Calculated properties

OFR2 gives the (11-20) Na2ZrTeO6 surface (No. 148) (film thickness 8.3 Å) an ionization potential of 6.3 eV. SOGGA predicts that a neutral missing Cd atom (V_Cd) in Ti2CdC (No. 194) (32-atom supercell, referenced to the pure elements) (remark: doubtful: it includes the strain energy of another functional's geometry) has a ΔEf of 2.1 eV. DSH gives SrCaZrPbO6 (No. 146) a calculated energy gap of 5.0 eV. r²SCAN predicts that O substituting for F (O_F) in sodium hexafluorostannate (No. 162) (1-in-36 replacement) has a ΔE_sub of 3.7 eV. r²SCAN+D3(BJ)-ATM predicts that a neutral missing Sb atom (V_Sb) in La5Ir2Sb (No. 69) (32-atom supercell, referenced to the pure elements) has a ΔEf of 3.9 eV. PBEsol gives a neutral In vacancy in InAlO2 (R-3m) (28-atom cell) (remark: doubtful) a net spin magnetic moment per cell of 0.159 μ_B and a largest on-site spin moment of 0.008 μ_B. HISS predicts that CdSe (P42/mnm) has a calculated energy gap of 2.0 eV. Experimentally, CdSe (phase not stated) has a band gap of 1.7 eV (n-type electrode). PBEsol predicts that BaCoSi (P4/nmm) has a V/N of 25 A^3/atom.